DFT results

1. Cs2RbAsF6 in Fm-3m, -0.8% uniaxial strain along [110]: mBEEF average volume per atom 22 Å³/atom
2. tetragonal SrLu2S2H4 in No. 139, ε_[100] = -0.5%, uniaxial: CHGNet 0.3.0 (machine-learned potential) (remark: without LO-TO splitting) ω_max(Γ) 1139 cm^-1
3. rhombohedral Pb4HgSTe4 in No. 166: PBEsol average volume per atom 30 Å³/atom
4. tetragonal tungsten phosphide (W2P) in No. 140: r2SCAN average volume per atom 14 Å³/atom